Computed values

alumina, lattice Al atom given an initial recoil energy, corundum-type, single 15.7 eV recoil event in a cell of 190 atoms at 0 K, primary knock-on atom bonded to 6 O, launched ~3° off [000-1] and 61° off the vector to a bonded neighbour, aimed to miss the Al atom 3.8 Å ahead by 0.2 Å
functional: r2SCAN
remark: not checked against measurements
stored energy E_stored of the displacement damage after structural relaxation: 2.31 eV

amorphous oxide with a metal composition of In:Ga:Zn = 2:1:1, O atom (of a hydroxyl; neighbours Ga at 1.87 Å (which has 4 O), In at 2.17 Å (6 O); H at 0.983 Å; 0.98 Å from the defect) at interstitial H (charge +1; as a hydroxyl; nearest metals Ga at 2.3 Å, In at 2.6 Å, In at 2.8 Å, Ga at 3.1 Å and In at 3.2 Å), spectral broadening 1 eV, measured ZnO peak used as the energy calibration standard
functional: LAK with a full core hole on r2SCAN geometries
remark: such values missed their lab check; a learned potential made the glass; includes a lasting rearrangement of the glass
oxygen K-edge photoabsorption onset (defined by σ reaching 0.25 Mb): 534.01 eV
normalized first moment of the O K-edge XAS spectrum over 528–548 eV: 539.41 eV
X-ray absorption peak energy Ep (O K edge, 1st of 2 peaks): 537.1 eV
O K-edge XAS peak position (peak 2 of 2): 539.2 eV